| Compound | Symmetry | System | Method | Result |
|---|---|---|---|---|
| Sr$_4$Bi$_2$O | I4/mmm, no. 139 | - | HSE | cell volume per atom 32 Å³ per atom |
| MgAgSn | P6$_3$/mmc, no. 194 | - | MACE-MPA-0 (machine-learned potential) | cell volume per atom 21 Å³ per atom |
| Mg$_2$In$_3$ | R-3m, no. 166 | - | PET-OMat-S (machine-learned potential) | E$_f$ -0.1 eV atom⁻¹ |
| WPtGe | P4/nmm, no. 129 | - | r²SCAN | E$_f$ 0.0 eV atom⁻¹ |
| Zn$_4$S$_3$Te | Cm, no. 8 | - | Stillinger-Weber (force field) | cell volume per atom 22 Å³ per atom |
| Lu$_4$Ti$_2$MgZnN$_2$ | I4/mmm, no. 139 | - | r²SCAN | average DOS within approximately ±0.2 eV of the Fermi level 0.757 states/eV per atom |
| Ga$_6$P$_4$AsSb | P3m1, no. 156 | - | GFN1-xTB (tight binding) | Voigt–Reuss–Hill shear modulus 21.14 GPa; aggregate Young's modulus Y (VRH) 57.12 GPa; second-order elastic constant C$_{11}$ 103.0 GPa; second-order elastic constant C$_{12}$ 53.51 GPa; second-order elastic constant C$_{13}$ 32.02 GPa; second-order elastic constant C$_{33}$ 134.4 GPa |
| K3RbI4 | Cmmm | - | GGA-PBEsol | polycrystalline transverse sound velocity 1.331 km/s; Debye temperature from elastic constants 124.8 K |
| LaScP$_2$ | R-3m, no. 166 | - | GGA-PBEsol | cell volume per atom 22 Å³ per atom |
| LaSbO4 | I41/a | - | r²SCAN | lowest optical-branch frequency at the BZ center (negative for an imaginary mode) 85.08 cm⁻¹; orientationally averaged electronic relative permittivity ε$_r$,∞ 4.036; direction-averaged n(0) 2.009; double refraction (n$_e$ − n$_o$) -0.022 |
| Hg$_2$ZnSeTe$_2$ | Imm2, no. 44 | at 3 GPa | r²SCAN | a-axis length 4.335 angstrom; lattice parameter b 4.370 angstrom; unit-cell edge length c 18.53 angstrom; calculated density 7.576 g/cc; mean NN distance 2.625 angstrom |
| Sc4GaAl3N8 | R3m | on the lattice of Sc4InAl3N8 | r²SCAN | mean NN distance 2.169 angstrom; average nearest-neighbor distance at the 6-coordinate Ga site 2.174 angstrom |